crystal  symmetry  case  functional  result
Fe5Zn  Cmmm  -  PBEsol+DMFT  maximum long-time d-shell magnetic moment in the paramagnetic phase 2.006 Bohr magnetons; largest instantaneous d-shell magnetic moment 2.425 Bohr magnetons
TiMoS2Se2  P3m1  -  PBEsol+DMFT  maximum long-time d-shell magnetic moment in the paramagnetic phase 0.078 Bohr magnetons; largest instantaneous d-shell magnetic moment 1.760 Bohr magnetons
V2Se3  C2/m  sheet, 1 layer  PBEsol+DMFT  maximum long-time d-shell magnetic moment in the paramagnetic phase 0.317 Bohr magnetons; largest instantaneous d-shell magnetic moment 1.874 Bohr magnetons
YMnAu4  P4/mmm  (110) surface, 7.5 Å film  PBEsol+DMFT  maximum long-time d-shell magnetic moment in the paramagnetic phase 4.017 Bohr magnetons; largest instantaneous d-shell magnetic moment 4.088 Bohr magnetons
FeCo3  R-3m  (11-20) face, 3.7 Å film  PBEsol+DMFT  maximum long-time d-shell magnetic moment in the paramagnetic phase 2.595 Bohr magnetons; largest instantaneous d-shell magnetic moment 2.811 Bohr magnetons
Co2Ag2CuRu  C2/m  -  PBEsol+DMFT  maximum long-time d-shell magnetic moment in the paramagnetic phase 1.414 Bohr magnetons; largest instantaneous d-shell magnetic moment 1.809 Bohr magnetons; quasi-particle mass in units of the bare band mass 2.769
Tl2TiFCl4  P4/mmm  -  PBEsol+DMFT  maximum long-time d-shell magnetic moment in the paramagnetic phase 0.984 Bohr magnetons; largest instantaneous d-shell magnetic moment 1.322 Bohr magnetons
Cr2Hf2C3  R3m  neutral Hf-site vacancy (VHf) (3-fold site), 28-atom cell  PBEsol+DMFT  maximum long-time d-shell magnetic moment in the paramagnetic phase 0.836 Bohr magnetons; largest instantaneous d-shell magnetic moment 2.088 Bohr magnetons
Ba2Sr2RhAu  P-4m2  -  PBEsol+DMFT  maximum long-time d-shell magnetic moment in the paramagnetic phase 0.003 Bohr magnetons; largest instantaneous d-shell magnetic moment 0.862 Bohr magnetons; quasi-particle mass in units of the bare band mass 1.005
Mg2Y3CrS8  R-3m  P replacing S (PS) (next to 1 Mg and 3 Y), 1 in 16  PBEsol+DMFT  maximum long-time d-shell magnetic moment in the paramagnetic phase 3.236 Bohr magnetons; largest instantaneous d-shell magnetic moment 3.430 Bohr magnetons
Y2Cr2C3  C2/m  (010) face, 6.7 Å film  PBEsol+DMFT  maximum long-time d-shell magnetic moment in the paramagnetic phase 0.534 Bohr magnetons; largest instantaneous d-shell magnetic moment 1.945 Bohr magnetons; quasi-particle mass in units of the bare band mass 1.264
Ti2Au  I4/mmm  (001) face, 5.6 Å film  PBEsol+DMFT  maximum long-time d-shell magnetic moment in the paramagnetic phase 0.892 Bohr magnetons; largest instantaneous d-shell magnetic moment 1.871 Bohr magnetons; quasi-particle mass in units of the bare band mass 1.751
IrRhAu4Zn10  Cmmm  -  PBEsol+DMFT  maximum long-time d-shell magnetic moment in the paramagnetic phase 0.038 Bohr magnetons; largest instantaneous d-shell magnetic moment 0.982 Bohr magnetons; quasi-particle mass in units of the bare band mass 1.010
Ni4Si  I4/m  -  PBEsol+DMFT  maximum long-time d-shell magnetic moment in the paramagnetic phase 0.119 Bohr magnetons; largest instantaneous d-shell magnetic moment 0.999 Bohr magnetons; quasi-particle mass in units of the bare band mass 1.534
L12 MnNi3  Pm-3m  -  PBEsol+DMFT  maximum long-time d-shell magnetic moment in the paramagnetic phase 3.337 Bohr magnetons; largest instantaneous d-shell magnetic moment 3.541 Bohr magnetons
MnFe2Ge  Fm-3m  -  PBEsol+DMFT  maximum long-time d-shell magnetic moment in the paramagnetic phase 2.774 Bohr magnetons; largest instantaneous d-shell magnetic moment 3.093 Bohr magnetons
Sc3NbO  R-3m  -  PBEsol+DMFT  maximum long-time d-shell magnetic moment in the paramagnetic phase 0.423 Bohr magnetons; largest instantaneous d-shell magnetic moment 1.877 Bohr magnetons
Cr2Co3Ir3  Fmmm  -  PBEsol+DMFT  maximum long-time d-shell magnetic moment in the paramagnetic phase 1.158 Bohr magnetons; largest instantaneous d-shell magnetic moment 2.377 Bohr magnetons; quasi-particle mass in units of the bare band mass 1.919
Ag2MoTe4  P-42m  -  PBEsol+DMFT  maximum long-time d-shell magnetic moment in the paramagnetic phase 0.062 Bohr magnetons; largest instantaneous d-shell magnetic moment 1.788 Bohr magnetons; quasi-particle mass in units of the bare band mass 1.048
LaFe2Si  R-3m  -  PBEsol+DMFT  maximum long-time d-shell magnetic moment in the paramagnetic phase 1.171 Bohr magnetons; largest instantaneous d-shell magnetic moment 2.026 Bohr magnetons; quasi-particle mass in units of the bare band mass 2.869
Mo3VS6Se2  P3m1  neutral V-on-S antisite (site 6 of 6), 36-atom cell  PBEsol+DMFT  maximum long-time d-shell magnetic moment in the paramagnetic phase 3.236 Bohr magnetons; largest instantaneous d-shell magnetic moment 3.375 Bohr magnetons
Nb4AlC3 MAX phase  -  -  PBEsol+DMFT  maximum long-time d-shell magnetic moment in the paramagnetic phase 0.080 Bohr magnetons; largest instantaneous d-shell magnetic moment 1.694 Bohr magnetons
D0c Pt3Al  -  Fe replacing Al (FeAl), 1 in 8  PBEsol+DMFT  maximum long-time d-shell magnetic moment in the paramagnetic phase 3.197 Bohr magnetons; largest instantaneous d-shell magnetic moment 3.302 Bohr magnetons
Rb2NiCl5  I4mm  (100) face, 10.5 Å film  PBEsol+DMFT  maximum long-time d-shell magnetic moment in the paramagnetic phase 1.057 Bohr magnetons; largest instantaneous d-shell magnetic moment 1.398 Bohr magnetons